Calculated properties

1. amorphous phase of In-Ga-Zn-O with 1:3:2 cation stoichiometry, O atom (neighbours Ga at 1.86 Å (which has 4 O), Zn at 2.09 Å (4 O), In at 2.13 Å (5 O), In at 2.39 Å (6 O)), no defects, quench #2, broadening = 1 eV, energy calibrated to expt. ZnO peak: LAK with a full core hole on r2SCAN geometries (remark: not checked against measurements; a learned potential made the glass) oxygen K-edge photoabsorption cross section at peak 1 of 2 1.03 Mb, peak absorption cross section at the oxygen K edge (2nd peak out of 2) 1.01 Mb